First-principles data

MACE-MPA-0 (machine-learned potential) predicts that orthorhombic ordered Sn$_{1.5}$Ge$_{2.5}$C [No. 44] ((001) in-plane biaxial strain of +1.5%) has a strain energy of 1.957 meV/atom and a direction-averaged in-plane stress σ$_{ip}$ (positive for tension) of 0.988 GPa.
PET-OMAD-S+D3(BJ) (machine-learned potential) gives protoenstatite (MgSiO$_3$) ((001) in-plane biaxial strain of -1.2%) a strain energy of 2.389 meV/atom and a direction-averaged in-plane stress σ$_{ip}$ (positive for tension) of -3.067 GPa.
GGA-PBE gives orthorhombic ordered GaAs$_{0.25}$Sb$_{0.75}$ [No. 38] (+0.5% uniaxial deformation along [010]) a strain energy of 0.179 meV/atom and a uniaxial stress (tension positive) of 0.399 GPa.
SevenNet-l3i5 (machine-learned potential) predicts that monoclinic ZrWAl$_6$ [No. 12] ((001) plane strained biaxially by +2%, remaining dimensions unchanged) has a strain energy of 10.61 meV/atom and a direction-averaged in-plane stress σ$_{ip}$ (positive for tension) of 4.990 GPa.
GGA-PBEsol predicts that rock-salt LaAs [No. 225] ((001) in-plane biaxial strain of -1%) has a strain energy of 3.611 meV/atom and a direction-averaged in-plane stress σ$_{ip}$ (positive for tension) of -1.972 GPa.
PBE+D3(BJ) predicts that tetragonal GeS$_2$ [No. 137] ((001) in-plane biaxial strain of -3%) has a strain energy of 17.43 meV/atom and a direction-averaged in-plane stress σ$_{ip}$ (positive for tension) of -4.398 GPa.
SevenNet-l3i5 (machine-learned potential) gives tetragonal SrCaRu$_2$O$_6$ [No. 121] (under uniaxial strain of +3% in the [100] direction, other dimensions fixed) a strain energy of 7.098 meV/atom and a uniaxial stress (tension positive) of 6.195 GPa.
PET-OMat-S (machine-learned potential) gives alpha-quartz SiO$_2$ [No. 152] ((0001) in-plane biaxial strain of +0.75%) a strain energy of 0.413 meV/atom and a direction-averaged in-plane stress σ$_{ip}$ (positive for tension) of 0.656 GPa.
revPBE+D3(BJ) gives trigonal ordered LiCl$_{0.5}$Br$_{0.5}$ [No. 156] ((0001) plane strained biaxially by +2%, remaining dimensions unchanged) a strain energy of 2.793 meV/atom and a direction-averaged in-plane stress σ$_{ip}$ (positive for tension) of 1.057 GPa.
SevenNet-0 (machine-learned potential) gives orthorhombic La$_2$Ni$_2$GaAs [No. 44] ((001) plane strained biaxially by +1.5%, remaining dimensions unchanged) a strain energy of 4.695 meV/atom and a direction-averaged in-plane stress σ$_{ip}$ (positive for tension) of 2.298 GPa.
GGA-PBE predicts that wurtzite InSb ((10$\bar{1}$0) plane strained biaxially by +2%, remaining dimensions unchanged) has a strain energy of 7.471 meV/atom and a direction-averaged in-plane stress σ$_{ip}$ (positive for tension) of 1.587 GPa.
r²SCAN predicts that α-CuInSe$_2$ (+2.4% uniaxial deformation along [110]) has a strain energy of 2.673 meV/atom and a uniaxial stress (tension positive) of 1.506 GPa.
PET-OMAD-S (machine-learned potential) predicts that ZnSnN2 [R3m] (+2% biaxial strain in the (0001) plane) has a strain energy of 9.894 meV/atom and a direction-averaged in-plane stress σ$_{ip}$ (positive for tension) of 5.715 GPa.
PET-OMat-S (machine-learned potential) predicts that rhombohedral Li$_2$Cr$_3$TeO$_8$ [No. 166] ((10$\bar{1}$0) in-plane biaxial strain of +2.25%) has a strain energy of 7.999 meV/atom and a direction-averaged in-plane stress σ$_{ip}$ (positive for tension) of 4.933 GPa.
r²SCAN predicts that monoclinic YScIn$_2$N$_4$ [No. 8] ((100) in-plane biaxial strain of +2%) has a strain energy of 11.86 meV/atom and a direction-averaged in-plane stress σ$_{ip}$ (positive for tension) of 7.413 GPa.
rev-vdW-DF2 predicts that orthorhombic PdS2 [Pbca] (-0.5% biaxial strain in the (001) plane) has a strain energy of 0.257 meV/atom and a direction-averaged in-plane stress σ$_{ip}$ (positive for tension) of -0.701 GPa.
GGA-PBE predicts that trigonal Ag$_8$Cu$_7$Al [No. 156] (-0.75% uniaxial deformation along [11$\bar{2}$0]) has a strain energy of 0.243 meV/atom and a uniaxial stress (tension positive) of -0.621 GPa.
GGA-PBEsol predicts that tetragonal AgTlI$_2$ [No. 140] ((001) in-plane biaxial strain of -0.5%) has a strain energy of 0.182 meV/atom and a direction-averaged in-plane stress σ$_{ip}$ (positive for tension) of -0.178 GPa.
r²SCAN+D3(BJ) gives Ga2CS [R3m] (-2% uniaxial strain along [0001]) a strain energy of 3.564 meV/atom and a uniaxial stress (tension positive) of -3.573 GPa.
PET-OMat-S (machine-learned potential) predicts that tetragonal CeAgCuGe$_2$ [No. 119] ((001) in-plane biaxial strain of -0.5%) has a strain energy of 0.352 meV/atom and a direction-averaged in-plane stress σ$_{ip}$ (positive for tension) of -0.591 GPa.
vdW-DF-C09 predicts that orthorhombic KLaTi$_2$O$_6$ [No. 38] ((001) in-plane biaxial strain of +1%) has a strain energy of 2.939 meV/atom and a direction-averaged in-plane stress σ$_{ip}$ (positive for tension) of 3.865 GPa.
DFT-LDA gives tetragonal Hf$_2$TiSiO$_8$ [No. 119] ((001) in-plane biaxial strain of -1%) a strain energy of 3.154 meV/atom and a direction-averaged in-plane stress σ$_{ip}$ (positive for tension) of -4.309 GPa.
GGA-PBE gives tetragonal ordered Sn$_{0.5}$Ge$_{0.5}$Te [No. 123] ((100) plane strained biaxially by +2%, remaining dimensions unchanged) a strain energy of 7.858 meV/atom and a direction-averaged in-plane stress σ$_{ip}$ (positive for tension) of 1.948 GPa.
PET-OMat-S (machine-learned potential) gives trigonal ordered ZnS$_{0.5}$Se$_{0.5}$ [No. 156] (under uniaxial strain of +1.5% in the [11$\bar{2}$0] direction, other dimensions fixed) a strain energy of 1.592 meV/atom and a uniaxial stress (tension positive) of 1.520 GPa.
GFN1-xTB (tight binding) gives monoclinic Ga$_5$AlN$_6$ [No. 8] ((010) in-plane biaxial strain of +0.8%) a strain energy of 1.009 meV/atom and a direction-averaged in-plane stress σ$_{ip}$ (positive for tension) of 1.567 GPa.
PET-MAD-S 1.6 (machine-learned potential) gives tetragonal PtZnSeTe [No. 123] (under uniaxial strain of +2.4% in the [110] direction, other dimensions fixed) a strain energy of 6.464 meV/atom and a uniaxial stress (tension positive) of 4.002 GPa.
PET-MAD-S 1.6 (machine-learned potential) predicts that PtCu2 [C2/m] (+3% biaxial strain in the (001) plane) has a strain energy of 19.73 meV/atom and a direction-averaged in-plane stress σ$_{ip}$ (positive for tension) of 7.851 GPa.
r²SCAN predicts that monoclinic TiGe$_2$O$_6$ [No. 5] ((010) in-plane biaxial strain of -3%) has a strain energy of 6.569 meV/atom and a direction-averaged in-plane stress σ$_{ip}$ (positive for tension) of -2.110 GPa.
CHGNet 0.3.0 (machine-learned potential) gives yavapaiite-type BaGeP2O8 [C2/m] (-2% uniaxial strain along [100]) a strain energy of 1.226 meV/atom and a uniaxial stress (tension positive) of -1.521 GPa.
GGA-PBEsol gives rhombohedral ZnCdGeSiO$_6$ [No. 146] (+1% uniaxial deformation along [0001]) a strain energy of 0.476 meV/atom and a uniaxial stress (tension positive) of 1.784 GPa.
PET-OMat-S (machine-learned potential) gives monoclinic Ni$_3$AuCu$_2$Sn$_2$ [No. 6] ((001) in-plane biaxial strain of -1.2%) a strain energy of 1.757 meV/atom and a direction-averaged in-plane stress σ$_{ip}$ (positive for tension) of -1.216 GPa.
CHGNet 0.3.0 (machine-learned potential) predicts that Cd5ZnO6 [P-3m1] (+1.5% biaxial strain in the (0001) plane) has a strain energy of 2.872 meV/atom and a direction-averaged in-plane stress σ$_{ip}$ (positive for tension) of 2.334 GPa.